Computed values

* amorphous HfO₂ with 6.7 OH/nm², reaction O-H* + InCp → O-In* + CpH (InCp = (cyclopentadienyl)indium), in-plane cell area 1.19 nm², pressure of the gas 10 Pa: transition-state theory on optB88-vdW//r2SCAN+rVV10 (remark: r2SCAN+rVV10 missed its lab check on sticking probabilities; one patch of a glass that a learned potential made) Arrhenius activation energy of the reaction from the adsorbed state (250 °C) 0.66 eV, log10 of the rate constant of the reaction from the adsorbed state in s⁻¹ (250 °C) 5.6, log10 of the reverse rate constant in s⁻¹ (250 °C) 7.8, log10 of the reaction probability per collision (250 °C) -2.3